Calculated properties

Within r²SCAN+rVV10, rhombohedral Li17Mg5Pd7Ge7Te4 in R3m is found to have a bulk modulus B_0 of 55 GPa.
The (100) surface plane of cubic RuOs3Si4 in Im-3m was studied in r2SCAN, where its WF equals 4.6 eV.
Within PBEsol, Ru3Os6Ga3Al3GeSi8 in P-1 is found to have a bulk modulus B_0 of 208 GPa.
Within r²SCANh, rhombohedral Zn3BeS4 in R3m is found to have a heat of formation of -1.0 eV/atom.
monoclinic Ca7Pd3O12 in C2 was studied in r2SCAN, where its bulk modulus B_0 equals 118 GPa.
monoclinic LiMoOCl2F3 in C2/m was studied in rev-vdW-DF2, where its V/N equals 17 A^3/atom.
Within r2SCAN, the (10-11) surface plane of rhombohedral Co4Ge3Sb6Se3 in R-3 (without spin polarization) (remark: may be polar) is found to have a surface energy σ of 0.8 J m-2.
Within r2SCAN, tetragonal BeCO3 in P4122 (temperature: 300, grain: 20) is found to have a c-axis phonon thermal conductivity κ_ph at T = 300 K (Boltzmann transport equation, r²SCAN meta-GGA) of 2.69 W/mK.
Within Boltzmann equation in the hybrid HSE06, with Rh's mass set to 45.3, tetragonal RhSbO4 in I41md (temperature: 300, mass of: Rh, mass: 45.3) is found to have a proportion of lattice thermal conductivity due to interband phonon tunnelling at 300 K (Boltzmann transport, HSE06, modified mass for one element) of 1.25 %, a HSE06-BTE ratio of four-phonon to total scattering for heat-conducting modes at T = 300 K, with the mass of one atomic species altered of 8.6 %, a median mean free path for heat conduction at 300 K from the phonon Boltzmann equation with HSE06 and a modified mass for one element of 131.7 nm, a HSE06 phonon BTE thermal conductivity in the a direction at 300 K with a modified mass for one atomic species of 32.32 W/mK, a HSE06 phonon thermal conductivity in the b direction at 300 K from Boltzmann transport theory with one element's mass artificially altered of 32.32 W/mK and a lattice thermal conductivity along the c axis at 300 K (BTE, HSE06) with the atomic mass of one element altered of 44.18 W/mK.
The (001) surface plane of tetragonal LiBeP in P4/nmm was studied in r²SCAN+rVV10, where its ionization potential equals 3.2 eV.
rhombohedral Cu3TaTe3S in R3m (temperature: 300) was studied in r²SCAN+rVV10, where its c-axis phonon thermal conductivity κ_ph at T = 300 K (Boltzmann transport equation, r²SCAN meta-GGA) equals 5.11 W/mK.
Within Boltzmann equation in r²SCAN, with Ge's mass set to 118.7, InGeTaO6 in P42nm (temperature: 300, mass of: Ge, mass: 118.7) is found to have an average lattice thermal conductivity at 300 K (BTE, r2SCAN) with the atomic mass of one element changed of 14.43 W/mK, a phonon thermal conductivity κ_ph in the highest-κ direction at 300 K, from the Boltzmann equation with r2SCAN and a modified mass for one element of 14.47 W/mK, a lattice thermal conductivity along the least conductive direction at 300 K (BTE, r2SCAN, one element's atomic mass modified) of 14.34 W/mK, a ratio of κ_ph along the most conductive direction to that along the least conductive at 300 K with one element assigned a different mass (Boltzmann transport, r²SCAN meta-GGA) of 1.01, a r2SCAN BTE isotope-pure κ_ph at T = 300 K, averaged over directions, with one element assigned a different mass of 14.58 W/mK and a mean fractional linewidth ⟨Γ/ω⟩ at T = 300 K from the phonon BTE (r2SCAN, one element assigned a different mass) of 1.54 %.
Within PBEsol, Zr3Mo3GeC5 in R3m is found to have a V/N of 12 A^3/atom.
Within Boltzmann equation in PET-MAD, on a structure that the potential relaxed and DFT didn't, orthorhombic Be2GeO4 in Pnma (temperature: 300) is found to have a relative coherence contribution to the lattice thermal conductivity at 300 K (BTE, machine-learned potential) of 0.69 %, a relative contribution of four-phonon processes to the scattering of heat-carrying modes at 300 K, from the Boltzmann transport equation with a machine-learned potential of 2.5 %, a Λ_50 at 300 K (phonon BTE, MLIP) of 161.4 nm, a phonon thermal conductivity along a at 300 K from the BTE with MLIP force constants of 38.36 W/mK, a bb component of the lattice thermal conductivity tensor at 300 K (BTE with MLIP force constants) of 43.97 W/mK and a lattice thermal conductivity along the c axis at 300 K (BTE, MLIP) of 56.90 W/mK.
monoclinic Ca2PdV2O8 in P21/c was studied in the Bethe-Salpeter equation (on r²SCAN's bands), where its E_b^BSE (lowest singlet exciton) equals 1.764 eV, its ΔE_ST equals 458.0 meV, its splitting between the lowest singlet and the first non-dark singlet equals 1037 meV and its first bright exciton energy above S_1 equals 1038 meV.
orthorhombic Lu3SnSe2 in Immm was studied in r2SCAN, where its ρ_ph(300 K) along the best-conducting direction (r2SCAN) equals 22.44 uOhm cm, its resistivity anisotropy ρ_max/ρ_min (r2SCAN) equals 1.16, its electrical resistivity due to phonon scattering at 77 K, calculated with Ziman's formula and the r2SCAN functional equals 4.70 uOhm cm, its temperature coefficient of resistivity (TCR) due to electron-phonon scattering at 300 K, calculated with r2SCAN equals 0.349 % per K, its electron transport lifetime τ_tr at 300 K (Drude model, r2SCAN) equals 12.1 fs and its ħω_p (r²SCAN) equals 4.07 eV.
Within r2SCAN, the (211) surface plane of cubic SrLaAlTiO6 in F-43m is found to have a surface energy σ of 1.5 J m-2.
HgCdAs2P2 in C2 was studied in Meep, on r²SCAN+rVV10 with the gap of HSE06, where its wire-grid PER at 365 nm equals 51.7 dB and its wire-grid polarizer transmittance at 365 nm equals 59 %.
Within r2SCAN, orthorhombic Na2Si2O5 in Pbcn is found to have a heat of formation of -2.7 eV/atom. In the lab, Na2Si2O5 (Pbcn) shows a formation enthalpy of -589.22 kcal/mol (α, 298 K, form stable above 951 K).
CuAuTe in Pnma was studied in r²SCAN, from the Fermi surface, where its ⟨ω_p⟩ equals 2.04 eV.
beta-BeCl2 was studied in r²SCAN+rVV10, where its heat of formation equals -1.7 eV/atom. When BeCl2 (phase not stated) is measured, the formation enthalpy is -496 kJ/mol, or -1.714 eV/atom (298 K).
Within r²SCAN+rVV10, Hf3O2S4 in Pnnm is found to have a V/N of 18 A^3/atom.
monoclinic ordered Cs0.5Rb0.5CdAlTe3 in C2/c (temperature: 300) was studied in Boltzmann equation in r²SCAN, where its BTE-calculated mean phonon thermal conductivity κ_ph at 300 K using the r²SCAN functional equals 0.31 W/mK, its lattice thermal conductivity along the least conductive direction at 300 K (BTE, r2SCAN) equals 0.16 W/mK, its ratio of largest to smallest principal lattice thermal conductivity at 300 K from the phonon Boltzmann equation at the r²SCAN level equals 2.47, its mean relative phonon linewidth at 300 K (BTE, r2SCAN) equals 6.01 % and its off-diagonal share of the lattice thermal conductivity at 300 K from r2SCAN Boltzmann transport equals 46.03 %.
Within Meep, on r²SCAN with the gap of HSE06, rhombohedral YIrH6 in R-3m is found to have a wire-grid PER at 193 nm of 27.8 dB and a wire-grid polarizer transmittance at 193 nm of 28 %.
orthorhombic TaW2C2N in Amm2 was studied in r2SCAN, where its bulk modulus B_0 equals 387 GPa.
orthorhombic FeNi3B2 in Fmm2 was studied in r2SCAN, where its D_calc equals 8.04 g cm⁻³, its E_hull (compound itself excluded from the hull) equals 49 meV atom⁻¹, its cohesive energy equals 5.40 eV/atom and its N(E_F) equals 0.60 per eV per atom.
Within r2SCAN, trigonal Sb4AsTe4 in P-3m1 is found to have a root-mean-square band velocity at E_F of 7.98 10⁵ m/s, a plasma frequency ω_p along a of 5.15 eV, a plasma frequency ω_p along b of 5.15 eV and an ω_p,c of 3.90 eV.
Within r2SCAN, the (11-23) surface plane of rhombohedral HfTi2Nb6Mo in R-3m is found to have a surface energy σ of 2.2 J m-2.
La2Ni2O5 in C2/c was studied in r²SCAN+U, where its modulus of rigidity (G) equals 41 GPa and its Young's modulus E equals 111 GPa.
Within r²SCAN+rVV10, cubic ordered CdTe0.75Se0.25 in P-43m is found to have a V/N of 33 A^3/atom.
monoclinic LaY2C6 in C2/m was studied in r2SCAN, where its root-mean-square band velocity at E_F equals 8.53 10⁵ m/s, its plasma frequency ω_p along a equals 6.55 eV, its plasma frequency ω_p along b equals 5.52 eV and its ω_p,c equals 6.09 eV.
orthorhombic Pd5Au7 in Immm was studied in r2SCAN, where its bulk modulus B_0 equals 167 GPa.